Within PBEsol, Sn2Ge13Si (space group P3m1) is found to have a formation energy per atom of 0.05 eV per atom.
Within PET-OMat-S (machine-learned potential), Al7P2As3Bi2 (space group R3m) is found to have a single-crystal elastic constant C44 of 28.62 GPa, a Poisson's ratio ν_H in the Hill approximation of 0.275, a polycrystalline longitudinal sound velocity of 4.851 km/s, a speed of sound (shear waves, polycrystal) of 2.701 km/s and an elastic Debye temperature θ_D of 305.6 K.
Al3Pd2RhY2La (space group Amm2, orthorhombic) was studied in mBEEF, where its density of states N(E) averaged over approximately E_F ± 0.2 eV equals 0.648 states/eV per atom.
AlVSc2O6 (space group R3, rhombohedral) was studied in SevenNet-l3i5 (machine-learned potential), where its minimum optical phonon frequency ω_min at the Γ point (imaginary modes negative) equals 14.93 cm-1.
Al8Fe4Hf (space group I4/mmm, tetragonal) was studied in r2SCAN, where its magnetic moment equals 0.47 μ_B/atom.
In2PdNi (space group Pmm2, orthorhombic) (+1% biaxial strain in the (001) plane, other dimensions held) was studied in r2SCAN, where its density of states N(E) averaged over approximately E_F ± 0.4 eV equals 0.405 states/eV per atom, its strain energy per atom equals 2.986 meV atom⁻¹ and its average of the two in-plane principal stresses (tension taken as positive) equals 2.783 GPa.
Zn2SrK2S4 (space group C2/m, monoclinic) was studied in PET-MAD-S 1.6 (machine-learned potential), where its bulk modulus B equals 24 GPa.
NbTiO4 (space group I-4m2, tetragonal) (+2.25% shear strain between [100] and [001]) was studied in LDA, where its magnetic moment equals 0.00 μ_B/atom.
Ni3IrZr2Si4 (space group P-4m2, tetragonal) was studied in r2SCAN, where its cell length a equals 3.845 Å, its unit-cell parameter c equals 9.441 Å, its crystal density equals 7.888 g/cm3, its mean nearest-neighbour distance equals 2.386 Å, its d_min(Zr–first shell) equals 2.931 Å and its longest Zr–X distance (X = first-shell neighbor) equals 3.427 Å.
Eu2Zn2GeSn (space group P-6m2, hexagonal) was studied in HSE06 (remark: doubtful: it relaxed to a cell whose proportions differ from the given one's by over 8%), where its V/N equals 25.8 Å³ per atom.
When BaTiO3 (P4mm) is measured, the band gap is 3.3 eV (n-type). orthorhombic perovskite barium titanium oxide (+3.6% shear strain between [001] and [010]) was studied in PBEsol+D3(BJ)-ATM (remark: doubtful), where its theoretical bandgap equals 1.88 eV.
Within mBEEF, Sc2AuAl (space group P4/mmm) is found to have a theoretical bandgap of 0.00 eV.
Al3Ga2PAs4 (space group Imm2, orthorhombic) (on the lattice of In2Al3PAs4) was studied in HLE17, where its theoretical bandgap equals 1.09 eV.
Ag2BaGeSi (space group I4mm, tetragonal) was studied in r2SCAN, where its cell length a equals 4.606 Å, its unit-cell parameter c equals 10.52 Å, its crystal density equals 6.752 g/cm3 and its mean nearest-neighbour distance equals 2.729 Å.
C10H9NO2 (space group P21) was studied in HSE06+D3(BJ), where its theoretical bandgap equals 3.88 eV.
Ga2Hf3 (space group P4/mbm, tetragonal) was studied in SevenNet-l3i5 (machine-learned potential) (remark: without LO-TO splitting), where its highest-frequency Γ mode without LO–TO splitting equals 257 cm-1.